1. 4H-SiC in P6_3mc, no. 186: r²SCAN centroid of the Si-projected phonon DOS 469 cm-1, centroid of the C-projected phonon DOS 736 cm-1
2. PrOI in P4/nmm, no. 129: r²SCAN+rVV10 centroid of the Pr-projected phonon DOS 139 cm-1, centroid of the O-projected phonon DOS 405 cm-1, centroid of the I-projected phonon DOS 78 cm-1